First-principles data

formula; system; theory; remark; result
substrate-free ZrO2 film 5 cation layers thick, cut parallel to the (101) plane of the tetragonal P42/nmc crystal; each surface loses 1 O per 45 Å² cell and gains 2 F per O lost, hkl referred to a 3.6 × 3.6 × 5.2 Å cell; r2SCAN+rVV10; not checked against measurements; "bulk-referenced out-of-plane strain between cation planes 1 and 2 (labeled from the surface, two-face average) -0.2 %; bulk-referenced out-of-plane strain between cation planes 2 and 3 (labeled from the surface, two-face average) 0.1 %"
tetragonal (P42/nmc) ZrO2 with Si on 12.5% of the cation sites, with the dopants filling adjacent cation planes in turn, normal to the polar phase's b axis; stress-free, Zr28Si4O64 cell; LDA; the same calculation in r2SCAN+rVV10 missed its lab check; "mean static relative permittivity at constant strain 27.9; smallest principal value of εr^S (static) 26.1; intermediate principal value of the clamped static dielectric tensor 26.2; largest eigenvalue of the static dielectric tensor at fixed strain 31.4"
amorphous HfO2 with 6.7 OH/nm²; "bis(cyclopentadienyl)dimethylhafnium adsorbed on a full inhibitor layer of acetic acid (bound by AcOH + OH* → C2H3O2* + H2O; 6.7 per nm²), less one molecule per cell,, 1.19 nm² slab cell, gas phase at 10 Pa"; transition-state theory on ωB97M-V//r2SCAN+rVV10; "not checked against measurements; one patch of a glass that a learned potential made; with estimated vibrations"; log10 of the equilibrium fractional coverage by the intact molecule at 250 °C, ignoring reactions -6.5
interstitial Mo in amorphous Ga2O3; in the +4 charge state, mean over the most stable site of each cell; r²SCAN; a learned potential made the glass; "atoms-in-molecules (AIM) charge on Mo 2.31 e; total magnetisation 2 μ_B"
hydrogenated amorphous silicon-carbon alloy (a-SiC:H) with 42 at.% H (model composition Si40C44H60); one Ne atom, energetically preferred site in one glass model, centered 2.33 Å from the nearest atom of the unperturbed network, closest approach Ne–H at 2.38 Å; PBE0-D3(BJ) on r2SCAN+rVV10 geometries; "not checked against measurements; the glass is a bond-switching model"; E(host + dissolved gas) − E(host) − E(free gas) -0.01 eV
amorphous SiO2 with 4.1 OH/nm²; "band of the Si-O stretch of OH bonded to Si (mixed with the bend of OH bonded to Si; motion of the slab's own bonds; the higher in wavenumber of 2 such; one mode per cell) at the reacting site after the step O-H* + SiH3(NiPr2) → O-SiH3* + HNiPr2, 1.5 nm² surface cell"; r2SCAN+rVV10; "one small patch, and a learned potential made the glass; the product may have lower forms"; "average interatomic distance in the bonds that stretch 1.592 Å; interatomic force constant along the bond axis, from the Cartesian Hessian 32.6 eV/Å²; relative contribution of the named vibration to the band 37 %"
an extra H atom in amorphous TiSi; in one cell, at the most stable site, with nearby atoms Ti 1.84, Ti 1.90, Ti 1.94, Ti 1.96 Å away; r²SCAN; a learned potential made the glass; "H vibrational frequency (frozen host, lowest of three modes) 1059 1/cm; intermediate of the three vibrational eigenfrequencies of the H atom in a static host 1186 1/cm; ν_max of the three H modes (host fixed) 1397 1/cm"
one palladium atom on a free-standing graphene sheet with a double-vacancy defect; at its final position after adsorption; r2SCAN+rVV10; this method missed its lab check; distance of the atom from the monolayer mid-plane 0.66 Å
non-symmetric 45° GB on (-2 0 1)_1/(-9 1 2)_2 in the θ phase of CuAl2; -; r2SCAN + Landauer transport; this method missed its lab check on pure metals' clean boundaries; "specific resistance 0.927 fΩ m²; mean electron reflection probability for incidence from the (-2 0 1) grain 46.6 %; mean electron reflection probability for incidence from the (-9 1 2) grain 46.1 %; Landauer–Büttiker conductance per unit area 0.5004 ×10¹⁵ S/m²"
single Ru atom on suspended pristine single-layer 1H-MoS2, 2% biaxial tension applied; -; HSE06+rVV10 on r2SCAN+rVV10 geometries; "not checked against measurements; assumes that the spin changes freely"; activation energy for penetration of the sheet from the site where it lands 1.82 eV
silicon (100)-(2×1) surface with one OH group and one hydrogen atom per dimer and the groups lined up on one side of the row; band of the torsion of OH bonded to Si (one mode per cell) at the reacting site after the step O-H* + Hf(NEtMe)4 → O-Hf(NEtMe)3* + HNEtMe, 1.2 nm² surface cell; r2SCAN+rVV10; the product may have lower forms; "harmonic frequency 813 1/cm; vibrational wavenumber in the harmonic approximation with hydrogen exchanged for deuterium 595 1/cm"
GaN (wurtzite), Ca content 16.7% and Ti content 16.7% of cation sites; zero external stress, random alloy modelled by one Ga32Ca8Ti8N48 SQS, no domain walls; PBEsol; not checked against measurements; "C11 249 GPa; C12 123 GPa; C13 106 GPa; C33 228 GPa; C44 64 GPa"
amorphous In-Ga-Zn oxide (In:Ga:Zn = 5:1:3); O atom (bonded to 4 In at 2.11 to 2.32 Å), defect-free, quenched sample 4; r²SCAN; "such values missed their lab check; a learned potential made the glass"; "¹⁷O quadrupole coupling constant (C_Q) 3.18 MHz; electric field gradient asymmetry parameter 0.58"
P–Br pair (neutral atoms, isolated); lowest-energy state found, with respect to the isolated atoms; scalar-relativistic ωB97M-V; not checked against measurements; "potential energy of interaction with the atoms 1.1 Å apart 66.36 eV; potential energy of interaction with the atoms 1.2 Å apart 42.89 eV; potential energy of interaction with the atoms 1.3 Å apart 26.72 eV; potential energy of interaction with the atoms 1.4 Å apart 15.83 eV; potential energy of interaction with the atoms 1.5 Å apart 8.614 eV; potential energy of interaction with the atoms 1.6 Å apart 3.921 eV"
reaction Ru(chd)(CO)3* → Ru(cyclo[CH2CHCHCHCHCH])(CO)3* + H* on Ru(0001) precovered with 7.5 CO per nm²; 1.59 nm² cell, chd: 1,3-cyclohexadiene; harmonic transition-state theory on optB88-vdW//rev-vdW-DF2; "the same calculation in rev-vdW-DF2 missed its lab check on clean surfaces' barriers; the barrier may be too high, as the path starts above the reactants' lowest state"; "base-10 logarithm of the forward reaction rate constant in s⁻¹ at 200 °C -1.0; base-10 logarithm of the forward reaction rate constant in s⁻¹ at 300 °C 1.6; base-10 logarithm of the forward reaction rate constant in s⁻¹ at 400 °C 3.5; log10 of the site-normalized backward rate constant in s⁻¹ at unit coverages, 300 °C 2.3; log10 of the reactive sticking coefficient at 300 °C, neglecting site blocking by the layer 0.0"
C11b MoSi2 (221)[1-10] symmetric tilt grain boundary; -; RPBE; not checked against measurements; work of separation per unit area 2.67 J m-2
hydrogen transfer from adsorbed NH2N to the N-terminated ε-TaN(10-11) surface to form adsorbed NHN; -; harmonic transition-state theory on rev-vdW-DF2; this method missed its lab check on barriers; "base-10 logarithm of the forward reaction rate constant in s⁻¹ at 200 °C 4.5; base-10 logarithm of the forward reaction rate constant in s⁻¹ at 300 °C 5.9; base-10 logarithm of the forward reaction rate constant in s⁻¹ at 400 °C 6.9; log10 of the site-normalized backward rate constant in s⁻¹ at unit coverages, 300 °C -5.4"
[Co(C6H6O7)(H2O)3](aq); "octahedral, quartet, ligand bound by 1 alcohol OH and 2 carboxyl O, protonated at carboxyl O and coordinated alcohol O; ligand, in any protonation state: citrate"; B3LYP-D4/C-PCM with no outer waters; -; "distance from the most positive H to its bonded O atom 0.978 Å; zero-point vibrational energy 534.1 kJ mol⁻¹; coordination number of cobalt 6"
amorphous Ga-Zn-O with Ga:Zn = 1:5; Ga atom (bonded to 4 O at 1.79 to 1.95 Å), quenched structure 2, no defects; LAK on r2SCAN geometries; "such values missed their lab check; a learned potential made the glass"; NQCC C_Q for Ga-71 29.7 MHz
Rh(211): cyclo[CH2CH2CH2CH2CH2]* → cyclo[CH2CH2CH2CH2CH]* + H*; -; r2SCAN+rVV10//rev-vdW-DF2; "not checked against measurements; the slab's lower magnetic state isn't used"; energy change of the surface reaction, each species adsorbed on its own -0.57 eV
a Si vacancy near the interface of SiO2 on 4H-SiC(11-20); 5.3 Å into the 4H-SiC from interface 2, at a site bonded to 4 C; HSE06; "one site in one model; this method missed its lab check"; "vertical (-2 → -3) level relative to the valence band maximum of 4H-SiC 3.20 eV; ionic relaxation energy in charge state -3 after a vertical transition from charge state -2 0.35 eV; vertical (-3 → -2) level relative to the valence band maximum of 4H-SiC 2.50 eV; ionic relaxation energy in charge state -2 after a vertical transition from charge state -3 0.35 eV; ΔQ (-2/-3) 0.9 amu^½ Å"
gas-phase reaction LaCp2(OiPr) → LaCp2 + OiPr; -; a collision-limit estimate on CCSD(T)//PBE0-D3(BJ); "not checked against measurements; a large T1 diagnostic"; "log10(k∞,max/s⁻¹) at 200 °C -36.0; log10(k∞,max/s⁻¹) at 300 °C -26.6; log10(k∞,max/s⁻¹) at 400 °C -19.9"
(10-10)-oriented GaN whose outermost Ga atoms each carry one NH2 and whose outermost N atoms each carry one H; "Hf atom (in Cl3Hf; bonded to 3 Cl, and to 2 N of the surface) of the adsorbed product of the step N-H* + HfCl4 → N-HfCl3* + HCl, coverage = 1.01/nm2"; r2SCAN ΔSCF on r2SCAN+rVV10 geometries; "its lab check passed, but had no case like this; its calibration, in a metal, may not carry over; the product may have lower forms; less sure for a transition metal in a compound"; BE(Hf 4f7/2) relative to E_vac of the surface prior to adsorption (single-line experimental calibration) 20.53 eV
aqueous cleavage of the Ga-N bond of [Ga(OH)3-NH2]⁻ (a cluster model of GaN in an alkali) by F⁻; explicit solvation by 3 further H2O, 1 mol dm⁻³ etchant, mechanism in which the metal first coordinates the new ligand; LC-ωPBE-D3(BJ)/SMD//B3LYP-D4; "this method missed its lab check; the change with temperature is unreliable; continuum solvation is poor at so high a charge; the metal has fewer neighbors than in many solids, so may react far more easily than its film; the metal may hold too few waters; ωB97M-V's barriers on metals are below measured ones"; log₁₀(k_TST/s⁻¹) per bond (80 °C, [etchant] = 1 M) 3.6
InGaZnO4 (amorphous); O atom (neighbours Ga at 1.93 Å (which has 5 O), Zn at 1.94 Å (4 O), Zn at 2.13 Å (5 O), In at 2.16 Å (6 O)), defect-free, melt-quenched sample 6, broadened by 1 eV, energy scale aligned to the experimental peak of ZnO; r2SCAN with half a core hole; "not checked against measurements; a learned potential made the glass"; "O K-edge absorption cross section at the 1st of 4 peaks 1.20 Mb; O K-edge XAS peak cross-section (peak 2 of 4) 0.98 Mb; σ_peak (O K-edge XAS, peak 3 of 4) 0.78 Mb; photoabsorption cross-section σ at O K-edge peak 4 of 4 0.73 Mb"
Ge-substituted anatase TiO2 (6 Ge on Ti sites per 8 formula units); one SQS supercell relaxed to zero stress, C2/m symmetry; PBEsol; not checked against measurements; "lowest Γ-point optical phonon frequency (24-atom cell, no LO-TO splitting) 83 1/cm; Gamma-point frequency of the top optical branch (24-atom cell, nonanalytic term omitted) 814 1/cm"
the reaction N2H4* + I* → NH2NH* + HI* on N/Ti-terminated TiN(100); -; harmonic transition-state theory on r2SCAN+rVV10//rev-vdW-DF2; the same calculation in rev-vdW-DF2 missed its lab check on barriers; log10 of the site-normalized backward rate constant in s⁻¹ at unit coverages, 300 °C 13.0
one Hf adatom on unsupported graphene with a four-atom hole (a C and its three first neighbours) whose 6 dangling bonds are each passivated by one H; -; RPBE on r2SCAN+rVV10 geometries; "the same calculation in r2SCAN+rVV10 missed its lab check; a lower state that displaces an atom of the sheet isn't counted"; "E_sheet + E_free atom − E_sheet+atom at the most stable site 2.57 eV; ΔE_min (ref. adatom on pristine sheet) -1.69 eV"
the gas-phase reaction SiH3CH3 → SiHCH3 + H2; -; RPBE//PBE0-D3(BJ); not checked against measurements; ΔH_rxn at 298 K 217.8 kJ mol⁻¹
gas-phase reaction PF5 → PF4 + F; -; a collision-limit estimate on ωB97M-V//PBE0-D3(BJ); not checked against measurements; "log10(k∞,max/s⁻¹) at 200 °C -41.5; log10(k∞,max/s⁻¹) at 300 °C -31.0; log10(k∞,max/s⁻¹) at 400 °C -23.7"
N dangling bond (backed by two Si) near the interface of nitrided SiO2 on Si0.75Ge0.25(110) strained to Si; 0.3 Å into the amorphous SiO2 from interface 2, total charge +1, reaction: N-H + H in a bond of the channel → bare N + H2; HISS + transition-state theory with a kT/h prefactor; "one path at one site in one model; the atom ends bonded to another, not bare; a route with other bond changes is lower; not checked against measurements"; "common logarithm of the zero-point-corrected back-reaction rate in s⁻¹ at 125 °C -12.8; common logarithm of the zero-point-corrected back-reaction rate in s⁻¹ at 400 °C -2.1"
otherwise clean (10-10) surface of wurtzite ZnO at an adsorbed hydrogen coverage of 6.0 atoms nm⁻²; reaction 1/2 H2(g) → H(surface), 1.34 nm² supercell; rev-vdW-DF2//r2SCAN+rVV10; not checked against measurements; "cumulative average reaction energy up to this coverage, starting from zero -0.23 eV; mean ΔE_rxn from 4.5 nm⁻² up to this coverage -0.22 eV"